First-principles data

We ran ωB97X-D3(BJ) on gaseous MoCl2 (name: molybdenum dichloride) and found that its zero-point energy is 0.055 eV.
When gaseous Al(AsH3)⁻ (triplet, anion of: (arsine)aluminium) is calculated with ωB97X-D3(BJ), the zero-point energy is 0.597 eV, the lowest harmonic wavenumber is 201 cm-1 and the highest harmonic wavenumber is 2085 cm-1.
We ran ωB97X-D3(BJ) on gaseous c-C4H8 (name: cyclobutane) and found that its zero-point energy is 3.042 eV.
We ran ωB97X-D3(BJ) on gaseous Hf(OEt)3⁻ (singlet, anion of: triethoxohafnium) and found that its zero-point energy is 5.674 eV.
We ran ωB97X-D3(BJ) on gaseous Sb(CF3)⁻ (doublet, anion of: (trifluoromethyl)antimony) and found that its zero-point energy is 0.335 eV, its lowest harmonic wavenumber is 109 cm-1 and its highest harmonic wavenumber is 1108 cm-1.
We ran ωB97X-D3(BJ) on gaseous CuCl(NH3) (name: amminechlorocopper) and found that its zero-point energy is 1.087 eV, its lowest harmonic wavenumber is 112 cm-1 and its highest harmonic wavenumber is 3600 cm-1.
When gaseous SnCl(NH2)⁺ (doublet, cation of: amidochlorotin) is calculated with ωB97X-D3(BJ), the zero-point energy is 0.650 eV, the lowest harmonic wavenumber is 69 cm-1 and the highest harmonic wavenumber is 3532 cm-1.
We ran ωB97X-D3(BJ) on gaseous TeMe(SiH3)⁺ (doublet, cation of: methyl(silyl)tellurium) and found that its zero-point energy is 1.689 eV.
When gaseous Si(nPr)(OMe)⁻ (doublet, anion of: methoxo(propyl)silicon) is calculated with ωB97X-D3(BJ), the zero-point energy is 3.667 eV.
When gaseous tBuOH⁺ (doublet, cation of: tert-butanol) is calculated with ωB97X-D3(BJ), the zero-point energy is 3.642 eV.
We ran ωB97X-D3(BJ) on gaseous TaF5(C2H4)⁺ (doublet, in loosely held pieces, cation of: (ethylene)pentafluorotantalum) (remark: DFT may falsely share the charge between the ion's pieces) and found that its zero-point energy is 1.718 eV.
We ran ωB97X-D3(BJ) on gaseous Te(tBu)2⁻ (doublet, in loosely held pieces, anion of: bis(tert-butyl)tellurium) and found that its zero-point energy is 6.499 eV.
When gaseous MoCl4(NH2)⁺ (singlet, cation of: amidotetrachloromolybdenum) is calculated with ωB97X-D3(BJ), the zero-point energy is 0.907 eV, the lowest harmonic wavenumber is 60 cm-1 and the highest harmonic wavenumber is 3676 cm-1.
When gaseous SiMe3 (name: trimethylsilyl radical) is calculated with ωB97X-D3(BJ), the zero-point energy is 3.002 eV.
When gaseous Fe(CO)4(OH2) (name: aquatetracarbonyliron) is calculated with ωB97X-D3(BJ), the zero-point energy is 1.620 eV.
When gaseous Co(NMe2) (name: (dimethylamido)cobalt) is calculated with ωB97X-D3(BJ) (remark: a ground state's spin is unsure), the zero-point energy is 2.210 eV.
We ran ωB97X-D3(BJ) on gaseous GaCl(OEt)⁻ (singlet, anion of: chloro(ethoxo)gallium) and found that its zero-point energy is 1.917 eV.
We ran ωB97X-D3(BJ) on gaseous InFCl (name: chlorofluoroindium) and found that its zero-point energy is 0.064 eV.
We ran ωB97X-D3(BJ) on gaseous RhI(CO)3⁻ (doublet, anion of: tricarbonyliodorhodium) and found that its zero-point energy is 0.642 eV, its lowest harmonic wavenumber is 30 cm-1 and its highest harmonic wavenumber is 2098 cm-1.
We ran ωB97X-D3(BJ) on gaseous ZrCl(NH2)3⁺ (doublet, cation of: triamidochlorozirconium) and found that its zero-point energy is 2.048 eV.
When gaseous HfCl(OMe) (name: chloro(methoxo)hafnium) is calculated with ωB97X-D3(BJ), the zero-point energy is 1.162 eV, the lowest harmonic wavenumber is 21 cm-1 and the highest harmonic wavenumber is 3131 cm-1.
When gaseous BF3(NHMe2) (name: (dimethylamine)trifluoroboron) is calculated with ωB97X-D3(BJ), the zero-point energy is 2.996 eV.
We ran ωB97X-D3(BJ) on gaseous Al(iBu)2 (name: diisobutylaluminium) and found that its zero-point energy is 6.624 eV.
We ran ωB97X-D3(BJ) on gaseous Zn(Me-amd)⁺ (singlet, cation of: (N,N'-dimethylacetamidinato)zinc) and found that its zero-point energy is 3.603 eV.